the gas-phase dissociative ionization e⁻ + CH2Ph → Ph + CH2⁺ + 2 e⁻ (parent molecule: benzyl radical) was studied in ωB97M-V//ωB97X-D3(BJ) (remark: not checked against measurements), where its 0 K thermochemical limit for the reaction equals 15.58 eV.
a two-atom system of uncharged Ti and Y in free space (lowest electronic state found, head-on collision, by centre-of-mass energy) was studied in scalar-relativistic PBE0 (remark: not checked against measurements), where its r_min(E = 1 eV) equals 1.852 angstrom, its r_min(E = 3 eV) equals 1.728 angstrom, its r_min(E = 10 eV) equals 1.534 angstrom, its r_min(E = 30 eV) equals 1.313 angstrom, its r_min(E = 100 eV) equals 1.046 angstrom and its r_min(E = 300 eV) equals 0.810 angstrom.
Li2CdPb in F-43m (r2SCAN structure) was studied in PBEsol + Boltzmann transport with a constant mean free path (remark: not checked against measurements; the lattice has imaginary phonons at 295 K in one or more functionals), where its transverse orbital magnetoresistance Δρ/ρ at Bλ = 100 T nm (averaged over three axes) equals 3.8 %, its transverse orbital magnetoresistance Δρ/ρ at Bλ = 1000 T nm (averaged over three axes) equals 120 %, its longitudinal orbital magnetoresistance Δρ/ρ at Bℓ = 100 T nm, averaged over three axes equals 3.9 % and its longitudinal orbital magnetoresistance Δρ/ρ at Bℓ = 1000 T nm, averaged over three axes equals 70 %.
Within DFT-PBEsol, V-doped monoclinic HfO2 (P21/c) with 12.5% of cation sites doped and charge-compensating cation vacancies on 3.12% of cation sites (stress-free, one quasi-random Hf27V4O64 cell) is found to have an ε_r^S (static, mean) of 20.6, a smallest principal value of ε_r^S (static) of 17.0, an intermediate principal static dielectric constant at constant strain of 21.5 and a highest principal static relative permittivity at constant strain of 23.3.
Within PBE0-D3(BJ)//ωB97X-D3(BJ), the gas-phase dissociative electron attachment e⁻ + PI3 → PI2 + I⁻ (remark: not checked against measurements) is found to have a 0 K thermochemical limit for the reaction of -1.08 eV.
W at the Σ9 symmetric tilt GB in fcc Cu with boundary plane (221) and tilt axis [1-10] (substituting for Cu, 1.3 solute atoms per nm²) was studied in DFT-r2SCAN, where its shortest W–Cu interatomic distance equals 2.56 angstrom, its Bader charge on the tungsten solute equals 0.59 e and its extra boundary-normal displacement of the grains compared with the clean boundary (positive = expansion) equals 0.05 angstrom.
Within scalar-relativistic Hartree-Fock, a two-atom system of uncharged Cl and Os in free space (lowest electronic state found, relative to the separate atoms) (remark: not checked against measurements; lacks spin-orbit coupling, which matters here) is found to have an E_int at R = 1.6 Å of 7.602 eV, an E_int at R = 1.8 Å of 1.423 eV and an E_int at R = 2 Å of -1.293 eV.
Within DFT-r2SCAN, Ni on Cu's site in CuAl in C2/m (the 2a Cu site, cell with β = 125°) (remark: not checked against measurements) is found to have a defect formation energy relative to the lowest-energy Ni site at the Cu-rich limit where a native defect becomes spontaneous of 0.16 eV, a defect formation energy relative to the lowest-energy Ni site at the Al-rich limit where a native defect becomes spontaneous of 0.16 eV and an E_f − E_f,min for Ni sites at mid-range chemical potentials of 0.16 eV.
the gas-phase dissociative electron attachment e⁻ + CHF2CHF2 → CHF2CHF⁻ (as loosely held pieces) + F (parent molecule: 1,1,2,2-tetrafluoroethane) was studied in CCSD(T)//ωB97X-D3(BJ) (remark: not checked against measurements), where its 0 K thermochemical limit for the reaction equals 3.17 eV.
a cubic-derived (Fm-3m) HfO2 (111) film with 5 layers of metal ions and vacuum on both sides (at -1.5% biaxial strain, bare, held to its symmetry) was studied in r2SCAN+rVV10 (remark: not checked against measurements), where its in-plane stress σ along the 7.02 Å cell vector (bulk reference at the same strain, + tensile, − compressive) equals -5.31 GPa, its in-plane σ_bulk perpendicular to the 7.02 Å cell edge at the same strain (σ > 0 in tension) equals -5.34 GPa and its bulk shear stress magnitude τ at the same strain (in-plane, along the 7.02 Å cell edge) equals 0.02 GPa.
Within PBEsol on r2SCAN+rVV10 geometries, perovskite (SrTiO3)_8 containing 1 Ti-site Al and 1 O-site F (lowest arrangement found, stress-free, space group P1, pseudocubic axes a ≤ b ≤ c) (remark: not checked against measurements; its symmetry isn't settled) is found to have an avg. Sr Born effective charge (BEC, aa component) of 2.52 e, a mean Born charge of strontium in the b direction of 2.52 e, a mean Z*_cc(Sr) of 2.62 e, an avg. Ti Born effective charge (BEC, aa component) of 6.92 e, a mean Born charge of titanium in the b direction of 6.92 e and a mean Z*_cc(Ti) of 6.57 e.
an adlayer of Cp on Co/Si-terminated CoSi2(110) (1.21 nm² cell) was studied in optB88-vdW//rev-vdW-DF2 (remark: not checked against measurements), where its E_f per adsorbate at 0.8 nm⁻² (average, referenced to CH4(g) and H2(g)) equals 4.90 eV, its E_f per adsorbate at 1.6 nm⁻² (average, referenced to CH4(g) and H2(g)) equals 5.16 eV, its E_f per adsorbate at 2.5 nm⁻² (average, referenced to CH4(g) and H2(g)) equals 5.21 eV, its E_f per adsorbate at 3.3 nm⁻² (average, referenced to CH4(g) and H2(g)) equals 5.30 eV and its E_f per adsorbate at 4.1 nm⁻² (average, referenced to CH4(g) and H2(g)) equals 5.64 eV.
Within DFT-PBEsol, a Si dopant on a Ga site (SiGa) in GaSb-I (charge +1) (remark: the host's gap nearly or wholly closes in this functional) is found to have a longitudinal force constant Φ_L(Si–Sb) for the 4 Sb atoms nearest to Si of 5.3 eV/Å².
the gas-phase dissociation GeMe3(iPr)⁺ → GeMe3⁺ + iPr was studied in ωB97M-V//ωB97X-D3(BJ) (remark: not checked against measurements), where its dissociation energy at 0 K equals 1.20 eV.
the aqueous cleavage of the Al-O bond of [Al(OH)3-OSi(OH)3]⁻ (a cluster model of a silicate of Al) by acid hydrolysis with H3O⁺ (3 further explicit waters, etchant at 1 mol/L, hydrolysis) was studied in r2SCAN-D4/SMD//B3LYP-D4 (remark: this method missed its lab check; the change with temperature is unreliable; the metal has fewer neighbors than in many solids, so may react far more easily than its film; the metal may hold too few waters; ωB97M-V's barriers on metals are below measured ones; forms with a further bridge, which can be much lower, were left out), where its log₁₀(k_TST/s⁻¹) per bond (80 °C, [etchant] = 1 M) equals 6.3 and its log₁₀(k_TST/s⁻¹) per bond (160 °C, [etchant] = 1 M) equals 7.4.
A Ga atom (bonded to 4 O at 1.81 to 1.88 Å) (the lower in coupling of 2 such) in amorphous In-Ga-Zn-O (In:Ga:Zn = 3:1:2) (defect-free, quenched sample 7) was studied in LAK on r2SCAN geometries (remark: such values missed their lab check; a learned potential made the glass), where its ⁷¹Ga QCC (C_Q) equals 11.4 MHz.